Within DFT (r2SCAN), Ti$_2$NdLiO$_6$ [Pmc2$_1$] is found to have a vibrational free energy (50 K) of 68 meV/atom, a vibrational free energy (100 K) of 67 meV/atom, a vibrational free energy (200 K) of 59 meV/atom, a vibrational free energy (298 K) of 45 meV/atom, a vibrational free energy (600 K) of -36 meV/atom and a vibrational free energy (1000 K) of -198 meV/atom.